Computed values

At the rev-vdW-DF2 level, an interstitial boron impurity just beneath the (100) face of molybdenum (B: 1.3 at./nm², strongest-binding site 2.15–4.3 Å deep) shows a height of B above the clean surface's top atoms of -4.46 Å, a distance from B to the nearest Mo of 2.00 Å and a Bader charge of B of -0.94 e.

At the rev-vdW-DF2 level, the transition state for diffusion of B into the Si-terminated NiSi2(111) surface (2.0 B atoms/nm², between its most stable site on the surface and that up to 2.58 Å deep) (remark: the saddle leads to a state with a displaced host atom) shows a height of B above the clean surface's top atoms of -0.93 Å, a distance from B to the nearest Ni of 1.96 Å, a distance from B to the nearest Si of 2.03 Å and a Bader charge of B of -1.29 e.

According to rev-vdW-DF2, the transition state for diffusion of B into the stepped Ir(211) surface (1.4 B atoms/nm², between its most stable site on the surface and that up to 2.15 Å deep) (remark: the saddle leads to a state with a displaced host atom) has a height of B above the clean surface's top atoms of -1.28 Å, a distance from B to the nearest Ir of 1.95 Å and a Bader charge of B of 0.65 e.

At the rev-vdW-DF2 level, the transition state for diffusion of B into the Al-terminated θ-CuAl2(001) surface (1.4 boron atoms nm⁻², on the path linking the energetically preferred surface and subsurface (to 2.15 Å depth) positions) (remark: the highest saddle may be that of a move along the surface) shows a height of B above the clean surface's top atoms of 0.71 Å, a distance from B to the nearest Cu of 2.02 Å and a Bader charge of B of -1.42 e.